Simulation summary

formula; space group; system; method; remark; result; experimental value
hexagonal TiSiC₂; P6₃mc; -; PW91; -; harmonic mean of the directional hole effective masses 0.593 m_0; -
HfSiC2; Cm; +6.75% shear strain between [010] and [100]; PBEsol; -; "harmonic mean of the directional hole effective masses 1.517 m_0; strain energy E_s 8.963 meV atom⁻¹; τ_shear 3.253 GPa"; -
rhombohedral InSc₂Y₂N₅; R3m; (11-20) biaxial strain, ε = -1.5%; PBE; -; "harmonic mean of the directional hole effective masses 0.428 m_0; strain energy E_s 7.234 meV atom⁻¹; average of the two in-plane principal stresses (tension taken as positive) -5.858 GPa"; -
monoclinic PtSnS₄; P2/m; -; LDA; -; harmonic mean of the directional hole effective masses 0.459 m_0; -
trigonal Zn₈S₅Se₃; P3m1; (0001) biaxial strain, ε = -2%; r²SCAN; -; "harmonic mean of the directional hole effective masses 0.444 m_0; strain energy E_s 8.466 meV atom⁻¹; average of the two in-plane principal stresses (tension taken as positive) -3.234 GPa"; -
tetragonal YMgKN₂; P-4m2; external pressure of 3 GPa; revPBE+SOC; doubtful; harmonic mean of the directional hole effective masses 2.782 m_0; -
alpha-GeTe; R3m; +1.6% biaxial strain in the (11-20) plane; LDA; doubtful: the gap is so narrow that the bands may be inverted; harmonic mean of the directional hole effective masses 0.146 m_0; GeTe (R3m): hole mass = 0.3 m_e (2e+20 carriers per cm³, density-of-states)
BiCdSe₂Cl; -; freestanding sheet; WC; -; harmonic mean of the directional hole effective masses 0.376 m_0; -